Simulation summary

DFT (r2SCAN) predicts that the (010) surface of Ni3 Pd2 Pt1 Si3 [#38] (21.3 Å thick film) has a D(E) averaged from about 0.2 eV below to about 0.2 eV above EF of 0.271 states/eV per atom.

DFT (r2SCAN) predicts that Ge replacing Al (GeAl) in scandium orthoaluminate [#155] (substituted fraction x = 1/8) has a total spin moment per cell of 0.999 μB and a largest local spin magnetic moment μ_spin of 0.325 μB.

DFT (PBEsol) gives the (11-20) surface of Ga1 In1 N2 [#156] (8.4 Å thick film) an IP of 5.4 eV.

DFT (PBEsol) predicts that Hg replacing Sb (HgSb) in a sheet of Bi1 Sb1 Te3 (substituted fraction x = 1/4) has an E_vac − EF of 5.1 eV.

revPBE predicts that the (0001) surface of hcp Cu [P63/mmc] (4.1 Å film) has a D(E) averaged from about 0.2 eV below to about 0.2 eV above EF of 0.353 states/eV per atom.

DFT (PBEsol) gives the (010) surface of Ge1 Hf1 O4 [#11] (3.9 Å thick film) an EA of 3.2 eV.

vdW-DF-cx predicts that Cl replacing S (ClS) in Ag1 Ga1 O1 S1 [#25] (12.5% Cl doping) has a D(E) averaged from about 0.4 eV below to about 0.4 eV above EF of 0.094 states/eV per atom.

DFT (LDA) predicts that Bi replacing Te (BiTe) in Cd2 Mg1 Te4 Zn1 [#82] (6.25% Bi doping) (remark: doubtful) has a total spin moment per cell of 0.981 μB and a largest local spin magnetic moment μ_spin of 0.411 μB.

revPBE predicts that the (11-20) surface of Hg2PBr [R3m] (8.6 Å film) has an IP of 5.0 eV.

DFT (PBEsol) predicts that Cd substituting for Ga in Be4ReGa [F-43m] (1 in 4) has a D(E) averaged from about 0.4 eV below to about 0.4 eV above EF of 0.465 states/eV per atom.

DFT (PBEsol) predicts that a neutral Ta vacancy (site 1 of 2) in Ta3WN4 [P-6m2] (32-atom cell, from the pure elements) has an energy of formation of 1.8 eV.

HSE06@PBE predicts that an ultrathin sheet of germanium monophosphide [#12] (1-layer) has an IP of 6.0 eV.

DFT (PBE) predicts that Hf1 O12 Pb1 Si2 Zr2 [#5] has an electron effective mass m* of 2.23 mₑ.

PET-OMat-S (machine-learned potential) gives Al2 Ru2 Ta1 Ti1 [#25] a bulk modulus B0 of 176 GPa.

r2SCAN+rVV10 gives In4 N12 Sc1 Y7 [#139] an electron effective mass m* of 0.13 mₑ.

DFT (PBEsol) predicts that InGa3PAs2Sb [Pm] has a formation energy per atom of -0.2 eV atom⁻¹.